formula & space group & case & method & remark & result \\
\hline
clean GaAs(001)-β2(2×4) & - & reaction H2S(g) → SH* + H* (dissociative adsorption) at the two atoms of one dimer (bare As and bare As), the dimer is a top one, 2.55 nm² cell & RPBE//r2SCAN+rVV10 & not checked against measurements & reaction energy (from the separated reactants to the product) 0.78 eV \\
Sb-doped InGaZnO$_4$ (R3m, 11.1% of Ga sites substituted, 1.4×10²¹ cm⁻³) & - & Ga/Zn layer-ordered crystal, periodic neutral dopants, pristine r2SCAN cell, no SOC & HSE06 on r2SCAN geometries & not checked against measurements & band velocity relative to the undoped band's (corrected for the array's band folding, conduction band, at the level that one electron per dopant would reach) 0.92; spectral weight kept by the unfolded band (conduction band, at the level that one electron per dopant would reach) 74 %; share of the band on Sb (conduction band, at the level that one electron per dopant would reach) 5.3 %; share of the band on the replaced atom before doping (conduction band, at the level that one electron per dopant would reach) 1.8 % \\
Nb$_5$Ge$_3$ & P6$_3$/mcm & r2SCAN-relaxed structure & PBEsol & - & product ρλ of resistivity and mean free path (constant mean free path, along a) 33.3 ×10⁻¹⁶ Ω m²; product ρλ of resistivity and mean free path (constant mean free path, along c) 20.1 ×10⁻¹⁶ Ω m²; product ρλ of resistivity and mean free path (constant mean free path, from the conductivity's mean over directions) 27.3 ×10⁻¹⁶ Ω m² \\
gaseous Ni(C2H4)(CO)3 & - & name: tricarbonyl(ethylene)nickel & ωB97M-V//ωB97X-D3(BJ) & not checked against measurements & adiabatic electron affinity (the anion is in loosely held pieces) 0.36 eV; anion vertical detachment energy (the anion is in loosely held pieces) 1.10 eV \\
Ru(0001), with a quarter layer of O in hcp hollows (2×2), after adsorbing 4.0 F per nm² & - & 1.01 nm² cell & r2SCAN+rVV10 & from a provisional projection & mean F-Ru ICOHP (added F bonded to 1 Ru) -3.88 eV; mean F-Ru bond order ICOBI (added F bonded to 1 Ru) 0.44 \\
B at the bcc Mo Σ19 (116)[1-10] symmetric tilt boundary & - & areal solute density 1/0.61 nm⁻² & r2SCAN & not checked against measurements & free-surface segregation energy from an interstitial site in bulk Mo (negative if bound) (solute at its most stable site on either fracture surface) -3.08 eV \\
amorphous Ga2O3 & - & Ga atom (neighbours O at 1.84, 1.85 and 1.89 Å; nearest metal Ga at 3.17 Å; 3.75 Å from the defect) with the most spin in its sphere at an O vacancy holding two H (charge +1; as one H on metal and a hydroxyl; the missing O was bonded to 3 Ga; nearest metals Ga at 2.0 Å, Ga at 2.2 Å, Ga at 2.6 Å, Ga at 2.7 Å and Ga at 2.9 Å) & HSE06 on r2SCAN geometries & not checked against measurements; a learned potential made the glass; this method's Ga and In couplings were 30 to 70% too small in two measured radicals; the isotropic part lacks core polarization; this form is never the stable one in HSE06 & isotropic ⁶⁹Ga hyperfine coupling 2897 MHz; principal ⁶⁹Ga hyperfine value (smallest in size) 2812 MHz; principal ⁶⁹Ga hyperfine value (middle in size) 2813 MHz; principal ⁶⁹Ga hyperfine value (largest in size) 3064 MHz \\
a-InGaZnO (In:Ga:Zn = 1:2:1) & - & metal atom (of those within 4 Å) whose 1s level changes most at an O vacancy (charge +2) & HSE06 ΔSCF on r2SCAN geometries & not checked against measurements; a learned potential made the glass; without the cell's charged background, about 0.2 eV higher per unit of positive charge; some sites include a lasting rearrangement of the glass & core-level Ga 2p binding-energy shift (relative to its element's mean in the defect-free film, mean over 7 sites where that is Ga) 0.65 eV; core-level Ga 2p binding-energy shift (relative to its element's mean in the defect-free film, lowest of 7 sites where that is Ga) 0.19 eV; core-level Ga 2p binding-energy shift (relative to its element's mean in the defect-free film, highest of 7 sites where that is Ga) 1.21 eV; core-level In 3d binding-energy shift (relative to its element's mean in the defect-free film, mean over 4 sites where that is In) 0.20 eV; core-level In 3d binding-energy shift (relative to its element's mean in the defect-free film, lowest of 4 sites where that is In) -0.15 eV; core-level In 3d binding-energy shift (relative to its element's mean in the defect-free film, highest of 4 sites where that is In) 0.84 eV \\
Si(001)-(2×1) slab with the remaining surface sites passivated by hydrogen & - & band of the symmetric Si-H stretch of SiH3 bonded to Ge (one mode per cell) at the reacting site after the step SiH3Cl(g) → SiH3* + Cl* (at neighbouring atoms of two dimers in one row (bare Ge and bare Ge)), in-plane cell area of 2.4 nm² & PBEsol & the product may have lower forms & harmonic wavenumber 2135 cm-1 \\
a single Ta adatom on α-cristobalite SiO2(101) with 4.9 F per nm² & - & unreacted with the surface & HSE06+D3(BJ)//r2SCAN+rVV10 & the same calculation in r2SCAN+rVV10 missed its lab check; rests on an intact structure that is metastable against reacting with the surface & binding energy against the free atom (positive if bound) 0.39 eV \\
adsorbate-free Rh(111) & - & C atom (bonded to 3 H and C; 6.5 Å above the adsorbate-free surface's top heavy atom) of intact adsorbed Si(OEt)4, adsorbed at a surface density of 1.01 × 10¹⁴ per cm² & r2SCAN on r2SCAN+rVV10 geometries & - & Bader charge of C (ground state) -0.01 e \\
amorphous oxide of In and Zn in the atomic ratio 1:1 & - & O atom (bonded to 2 In and 2 Zn; to 2 In and 1 Zn without the defect; 3.33 Å from the defect) at interstitial H (charge -1; as a hydroxyl; nearest metals Zn at 2.2 Å, Zn at 2.4 Å, In at 2.6 Å, In at 2.6 Å and In at 2.7 Å) & r2SCAN & not checked against measurements; a learned potential made the glass; metals trap two of the electrons, and in HSE06 such forms are almost never as stable as charge +1; includes a lasting rearrangement of the glass; without the cell's charged background, about 0.2 eV higher per unit of positive charge; with the core hole its sign may differ & initial-state O 1s binding-energy shift (relative to its element's mean in the defect-free film) -0.75 eV; initial-state O 1s binding-energy shift (relative to the same atom without the defect) -0.22 eV \\
amorphous oxide of In and Zn in the atomic ratio 1:2 & - & O atom (bonded to 1 In and 3 Zn at 1.98 to 2.24 Å), quenched, defect-free, sample ID 2 & r2SCAN with semicore states & such values missed their lab check; a learned potential made the glass & quadrupole coupling C_Q of ¹⁷O 1.28 MHz \\
the gas-phase ion-pair formation e⁻ + GaH2(NMe3) → GaH(NMe3)⁺ + H⁻ + e⁻ & - & - & ωB97M-V//ωB97X-D3(BJ) & not checked against measurements & thermochemical threshold energy at 0 K 7.89 eV \\
β-Si$_3$N$_4$(0001) termination carrying 6.0 NH$_2$ + 6.0 NH per nm² & - & Se atom (in HSe, which has no bond to the surface; bonded to H; accepting 4 H bonds from N) of reacted H2Se (split into HSe (with no bond to the surface) and H (on N)), adsorbed at a surface density of 0.67 × 10¹⁴ per cm² & r2SCAN+rVV10 & other products may be lower & bond length Se-H 1.47 Å; shortest hydrogen-bond length from H to its acceptor (accepted from N) 2.10 Å; height above the adsorbate-free surface's top heavy atom 2.0 Å \\
elementary step SiICH2CHCH2* → SiCH2CHCH2* + I* on the Si-terminated (011) surface of IrSi (axes b < a < c) & - & - & rev-vdW-DF2 & - & Si-I distance in the transition state (breaking bond) 3.46 Å; magnitude of the transition state's imaginary frequency (rigid slab) 101 cm-1; net Bader charge on the adsorbate in the transition state -0.09 e; zero-point correction to the forward barrier -0.01 eV \\
gas-phase conversion of HfI$_4$ to Hf(CH$_3$O)I$_3$ via protonolysis by CH$_3$OH with release of HI & - & - & CCSD(T)//ωB97X-D3(BJ) & the same calculation in ωB97M-V missed its lab check on activation energies; its basis overbinds saddles with such heavy atoms, so the barrier is probably too low & activation enthalpy at 298 K (from separated reactants, singlet path) -0.1 kJ/mol \\
gas-phase reaction Al(CH2CHCH2)(N(CH3)2)2 → Al(CH2CHCH2)(N(CH3)2) + N(CH3)2 & - & - & rev-vdW-DF2//PBE0-D3(BJ) & not checked against measurements & reaction enthalpy at 298 K 348.4 kJ/mol \\
single Bi atom on freestanding 1H-phase MoTe$_2$ monolayer with two Te vacancies on opposite faces at nearest sites & - & - & rev-vdW-DF2 on r2SCAN+rVV10 geometries & the same calculation in r2SCAN+rVV10 missed its lab check & binding energy (at its deepest site, against the free atom, positive if bound) 2.90 eV; energy relative to the free atom (at the transition state for passing through) -2.12 eV; energy relative to an adatom on the pristine sheet (at its deepest site) -2.44 eV; energy relative to an adatom on the pristine sheet (at the transition state for passing through) -1.66 eV \\
gas-phase reaction In(CH2tBu)Cl2 → InCl2 + CH2tBu & - & - & ωB97M(2)//PBE0-D3(BJ) & not checked against measurements & bond dissociation enthalpy at 298 K 265.6 kJ/mol \\
amorphous MoO$_3$ slab with a surface OH density of 4.1 per nm², modeling the native oxide on molybdenum & - & tricarbonyl(trimethylenemethane)ruthenium adsorbed on a full inhibitor layer of acetic acid (bound by AcOH + OH* → C2H3O2* + H2O; 4.1 per nm²), 10 Pa gas pressure, 1.46 nm² cell & transition-state theory on optB88-vdW//r2SCAN+rVV10 & not checked against measurements; a structure isn't fully relaxed; one patch of a glass that a learned potential made; the reference layer relaxed to a lower form; with estimated vibrations & log10 of the equilibrium fractional coverage by the intact molecule, ignoring reactions (250 °C) -7.3 \\
Ga-doped polar orthorhombic Hf$_{0.5}$Zr$_{0.5}$O$_2$ (Pca2₁) with Ga on 6.25% of cation sites and charge-compensating vacancies on 1.56% of O sites & - & biaxially strained (-2%) (001) film, single Hf$_{15}$Zr$_{15}$Ga$_2$O$_{63}$ SQS, coherent polarization reversal, O-crossing path through Pbcm (cation planes traversed) & r2SCAN+rVV10 & - & volume per cation site (at the transition state) 32.14 Å³; computed band gap (at the transition state) 3.78 eV \\
H/AlN(0001) & - & reaction GaCl3(g) + H* → GaCl2* + HCl(g) (exchange with a surface group; the molecule's Cl atom bonds to the surface group's H atom, and the rest of the molecule stays on the surface) at a surface Al atom, H on 3 of every 4 surface atoms, 1.00 nm² slab cell & rev-vdW-DF2//r2SCAN+rVV10 & not checked against measurements; other bonds change too & reverse barrier (from the adsorbed products) 1.34 eV \\
m-HfO$_2$ & - & Re$_{\mathrm{Hf}}$, spin state with total moment 3 μB for defect charge -2 and 2 μB for defect charge -3, metastable form of the defect at charge -3 & HISS & one charge is never the lowest (negative U); the spin is unsure; such values missed their lab check & relaxation energy (charge -2, from the geometry of charge -3) 0.99 eV; Huang Rhys factor (charge -2, from the geometry of charge -3) 31; effective phonon energy (charge -2, along the -2/-3 configuration coordinate) 26 meV; relaxation energy (charge -3, from the geometry of charge -2) 0.86 eV; Huang Rhys factor (charge -3, from the geometry of charge -2) 28; effective phonon energy (charge -3, along the -2/-3 configuration coordinate) 24 meV \\